Computed values

Formula; Symmetry; System; Functional; Remark; Result
amorphous SiO2 with 4.1 OH per nm²; -; "band of the antisymmetric Si-O stretch of O bonded to two Si (the lower in wavenumber of 2 such; one mode per cell) at the reacting site after the step O-H* + O-SiCl3* → (O)2SiCl2* + HCl (earlier: SiCl4 binds at O-H and loses Cl as HCl), 1.5 nm² cell"; r2SCAN+rVV10; "not checked against measurements; one small patch, and a learned potential made the glass; the product may have lower forms"; integrated IR absorption intensity per cell, polarised along the surface normal 130 km/mol
clean Ru(0001); -; "reaction [C5H6O2]H* + Ti(NMe2)4 → [C5H6O2]Ti(NMe2)3* + HNMe2 (Ti(NMe2)4 = tetrakis(dimethylamido)titanium) at a full inhibitor layer of acetylacetone (enol) (bound by Hacac → C5H7O2* + ½ H2; 2.5 per nm²), less one molecule per cell,, 1.57 nm² cell, gas at 10 Pa"; transition-state theory on rev-vdW-DF2//r2SCAN+rVV10; "not checked against measurements; with estimated vibrations"; "log10 of the net rate per site in s⁻¹ at 150 °C, ignoring competing reactions 3.4; log10 of the net rate per site in s⁻¹ at 250 °C, ignoring competing reactions 1.5; log10 of the net rate per site in s⁻¹ at 350 °C, ignoring competing reactions 0.2"
reaction Al(CH3CH(CH2)CH3)(Cp)* → Al(CH3CH(CH2)CH3)* + (Cp)* on Al-terminated Al3Ta(110); -; -; RPBE//rev-vdW-DF2; -; barrier height from the adsorbed reactant to the transition state 0.53 eV
(CH3)3CNH* → (CH3)3CN* + H* on the N-terminated ε-TaN(10-11) surface; -; -; harmonic transition-state theory on optB88-vdW//rev-vdW-DF2; the same calculation in rev-vdW-DF2 missed its lab check on barriers; "log10 of the rate constant of the forward reaction in s⁻¹ at 200 °C 6.1; log10 of the rate constant of the forward reaction in s⁻¹ at 300 °C 7.3; log10 of the rate constant of the forward reaction in s⁻¹ at 400 °C 8.2; log₁₀(k_−1/s⁻¹), reverse step, per site with θ = 1 for each reacting adsorbate, T = 300 °C -1.9"
the asymmetric 27.8° grain boundary (2 -8 7)/(-10 4 1) (Σ13) in fcc Rh; -; -; DFT-r2SCAN; -; largest interstitial site radius, center to nearest nucleus 2.17 Å
the reaction MoCl5* + H* → MoCl4* + HCl* on Mo(110) precovered with 10.7 H per nm²; -; 1.12 nm² cell; RPBE//rev-vdW-DF2; "the layer rearranges into a higher form than its reference, and a lower one may exist; an adsorbed state may be short-lived; it may split as it lands; a ligand has nearly left the adsorbed molecule; only an estimate, as no saddle converged"; activation barrier with respect to the separately adsorbed reactants 1.61 eV
β-Si3N4(0001) with 6.0 NH2 and 6.0 NH per nm²; -; gain peak (mostly the symmetric Si-H stretch of SiH2 bonded to I and N) in the infrared difference spectrum (after less before, reacting groups only, field normal to the surface, 20 cm-1 line width) of the step N-H* + SiH2I2 → N-SiH2I* + HI, 1.5 nm² cell; r2SCAN+rVV10; "not checked against measurements; the product may have lower forms"; ΔI_IR gained per cell (equal-height single line) 13 km/mol
wurtzite AlN; P63mc, hexagonal; C–B complex (C_N–B_Al), in its lowest form at each charge; DFT-HSE06; not checked against measurements; "Fermi level above E_V at which the stable charge state changes between 0 and -1, for a hydrostatic volume change of -1.5% 1.986 eV; Fermi level above E_V at which the stable charge state changes between 0 and -1, for a hydrostatic volume change of +1.5% 1.961 eV; ε(0/-1) − E_VBM at +2% biaxial (001) strain 1.814 eV; thermodynamic transition level (0/-1) relative to the valence band maximum, uniaxial stress along [100] giving -1% strain, energetically preferred orientation 2.007 eV; thermodynamic transition level (0/-1) relative to the valence band maximum, uniaxial stress along [100] giving +1% strain, energetically preferred orientation 1.947 eV"
diamond cubic Si; Fd-3m; Mg on Si's site, charge 0, spin 1, about C3v symmetry, nucleus: Si with 3 Si at 2.32 to 2.33 Å and 1 Mg at 2.61 Å, with the most spin, mean of 3 alike; DD-PBE0 on HSE06 geometries; -; net spin within the atom's Voronoi cell 0.261 electrons
single H trapped at an O vacancy in amorphous In–Ga–O with an In:Ga cation ratio of 1:5; -; mean over 9 sites with 1 In + 2 Ga around the site, Fermi level at the conduction band minimum, against ½O2 and ½H2; DFT-HSE06; "a learned potential made the glass; not checked against measurements"; formation energy at charge +1 3.92 eV
hydroxylated (-111) surface of monoclinic HfO2 with 2.3 terminal OH/nm² and 2.3 bridging OH/nm²; -; "band of the bend of OH bonded to Hf (mixed with the torsion of OH bonded to Hf; the lower in wavenumber of 2 such; one mode per cell) at the reacting site after the step Mo(CO)6 → Mo(CO)5* + CO, 1.3 nm² cell"; rev-vdW-DF2; "such values missed their lab check in r2SCAN+rVV10; the product may have lower forms; less sure, as it couples to atoms that were held"; harmonic frequency 708 cm^-1
the gas-phase ion-pair formation e⁻ + LaBr2(NH2) → LaBr2⁺ + NH2⁻ + e⁻; -; -; r2SCAN-D4//ωB97X-D3(BJ); not checked against measurements; thermochemical threshold at 0 K 9.46 eV
CoAl; Pm-3m, cubic; vacancies created by randomly removing Co atoms, 2.8 per 100 lattice sites, or 6% of the Co sites, atoms at rest, averaged over directions; LDA + Kubo-Greenwood on PBEsol geometries; "not checked against measurements; the extrapolation to zero broadening is over 20% unsure"; "residual (zero-temperature) resistivity 40.6 μΩ·cm; residual electrical resistivity normalized by defect concentration 14 μΩ cm per % of sites"
amorphous InGaZnO4 generated with a cooling rate of 3 K/ps; -; "In atom (bonded to 5 O; 3.42 Å from the defect) at an O vacancy (charge +2; the missing O was bonded to 1 In, 1 Ga and 1 Zn; nearest metals Zn at 2.2 Å, Ga at 2.5 Å, In at 2.7 Å, Ga at 3.2 Å and In at 3.4 Å)"; DFT-r2SCAN; "not checked against measurements; a learned potential made the glass; without the cell's charged background, about 0.2 eV higher per unit of positive charge; with the core hole its sign may differ"; "In 1s binding energy shift without final-state effects, relative to the In average in the defect-free film 0.37 eV; initial-state In 1s core-level binding energy shift relative to the same atom in the defect-free structure -0.22 eV"
wurtzite Zn0.67Mg0.33O with Al on 8.33% of the cation sites and compensating vacancies on 4.17% of the cation sites; -; stress-free, one quasi-random Zn26Mg16Al4O48 cell; DFT-HSE06; not checked against measurements; "lattice parameter a 3.242 Å; unit-cell dimension along the c axis 5.118 Å"
CCCCC adsorbed on C54-TiSi2(111) with Si termination; -; -; rev-vdW-DF2; -; "shortest interfacial C–Si bond, adsorbate C to surface Si 1.87 Å; shortest interfacial C–Ti bond, adsorbate C to surface Ti 2.15 Å; length of the longest C-C bond within the adsorbed species 1.47 Å"